DFT results

Q: What does r2SCAN + spin-orbit coupling give for Sc8CoAu2 (space group C2/m)?
A: The Co orbital moment for magnetization along [0.10 0 1] is 0.048 Bohr magnetons.

Q: What does r2SCAN + spin-orbit coupling give for MnIr3 (space group C2/m)?
A: The Mn orbital moment for magnetization along [−0.20 0.90 1] is 0.071 Bohr magnetons and the Mn orbital moment for magnetization along [0.14 1 −0.15] is 0.081 Bohr magnetons.

Q: What does r2SCAN + spin-orbit coupling give for NiRh6Zn (space group C2/m)?
A: The Ni orbital moment for magnetization along [2 0 −1] is 0.063 Bohr magnetons.

Q: What does r2SCAN + spin-orbit coupling give for BeMnSe2 (space group I-42d)?
A: The m_orb(Mn) for M ∥ c is 0.015 Bohr magnetons and the μ_orb of Mn (spins ∥ a) is 0.012 Bohr magnetons.

Q: What does r2SCAN + spin-orbit coupling give for Tl2MnBr4 (space group P21/m)?
A: The orbital magnetic moment of manganese with spins along the b axis is 0.017 Bohr magnetons and the Mn orbital moment for magnetization along [1 0 0.52] is 0.014 Bohr magnetons.

Q: What does r2SCAN + spin-orbit coupling give for CuNiSe4 (space group P21/c)?
A: The Ni orbital moment for magnetization along [−0.98 0 1] is 0.067 Bohr magnetons.

Q: What does r2SCAN + spin-orbit coupling give for Mn3FeN (space group Pm-3m)?
A: The m_orb(Mn) for M ∥ c is 0.007 Bohr magnetons, the m_orb(Fe) for M ∥ c is 0.062 Bohr magnetons, the μ_orb of Mn (spins ∥ a) is 0.007 Bohr magnetons and the μ_orb of Fe (spins ∥ a) is 0.052 Bohr magnetons.

Task: estimate the r2SCAN + spin-orbit coupling result for KMnW2O8 (space group C2/m).
Answer: Mn orbital moment for magnetization along [1 0 −0.93] -0.046 Bohr magnetons and Mn orbital moment for magnetization along [0.48 −0.44 1] -0.015 Bohr magnetons

Q: What does r2SCAN + spin-orbit coupling give for Ti2VPt9 (space group P4/mmm)?
A: The m_orb(Ti) for M ∥ c is -0.016 Bohr magnetons, the m_orb(V) for M ∥ c is 0.019 Bohr magnetons and the μ_orb of Ti (spins ∥ a) is -0.010 Bohr magnetons.

Task: estimate the r2SCAN + spin-orbit coupling result for Rh2FeGa (space group P4/mmm).
Answer: m_orb(Fe) for M ∥ c 0.063 Bohr magnetons and μ_orb of Fe (spins ∥ a) 0.051 Bohr magnetons

Task: estimate the r2SCAN + spin-orbit coupling result for Fe3Au2 (space group I4/mmm).
Answer: orbital magnetic moment of gold with spins along the b axis 0.036 Bohr magnetons

Task: estimate the r2SCAN + spin-orbit coupling result for CuCrS2 (copper chromium disulfide) (space group P3m1).
Answer: m_orb(Cr) for M ∥ c -0.017 Bohr magnetons

Task: estimate the r2SCAN + spin-orbit coupling result for YFe2Al2B (space group P4/mmm).
Answer: m_orb(Fe) for M ∥ c 0.035 Bohr magnetons

Task: estimate the r2SCAN + spin-orbit coupling result for RhPt6Sb (space group P4/mmm).
Answer: m_orb(Rh) for M ∥ c 0.044 Bohr magnetons and μ_orb of Rh (spins ∥ a) 0.057 Bohr magnetons

Q: What does r2SCAN + spin-orbit coupling give for VFeCo2 (space group P4/mmm)?
A: The m_orb(Fe) for M ∥ c is 0.047 Bohr magnetons and the μ_orb of Fe (spins ∥ a) is 0.045 Bohr magnetons.

Q: What does r2SCAN + spin-orbit coupling give for TiMnAl6 (space group P4/mmm)?
A: The m_orb(Mn) for M ∥ c is 0.017 Bohr magnetons and the μ_orb of Mn (spins ∥ a) is 0.020 Bohr magnetons.